Simulation summary

| Crystal | Space group | Case | Theory | Remark | Result |
|---|---|---|---|---|---|
| monoclinic hafnium oxide | P21/c, No. 14 | bromine substituting for oxygen | the study of a defect in HSE06 (with r2SCAN's lattice and size correction) | - | depth of the defect donor level from the conduction band edge (HSE06 hybrid functional) 0.54 eV; EA − E_VBM of the defect (HSE06) 5.62 eV; HSE06-calculated depth ΔE of the deepest defect level from the closer of Ec and Ev 0.54 eV |
| neodymium arsenate | P21/c, No. 14 | europium substituting for neodymium | the study of a defect in HSE06 (with r2SCAN's lattice and size correction) | 4f levels left out | depth of the defect donor level from the conduction band edge (HSE06 hybrid functional) 5.77 eV; EA − E_VBM of the defect (HSE06) 4.03 eV; HSE06-calculated depth ΔE of the deepest defect level from the closer of Ec and Ev 2.26 eV |
| Al4SbAs3 | P-43m | Mo on Al's site | the study of a defect in HSE06 (with r2SCAN+rVV10's lattice and size correction) | - | depth of the defect donor level from the conduction band edge (HSE06 hybrid functional) 0.51 eV; HSE06-calculated depth ΔE of the deepest defect level from the closer of Ec and Ev 0.51 eV |
| Na3ErV2O8 | P21/c, No. 14 | tin substituting for sodium | the study of a defect in HSE06 (with r2SCAN's lattice and size correction) | 4f levels left out | depth of the defect donor level from the conduction band edge (HSE06 hybrid functional) 1.72 eV; HSE06-calculated depth ΔE of the deepest defect level from the closer of Ec and Ev 2.59 eV |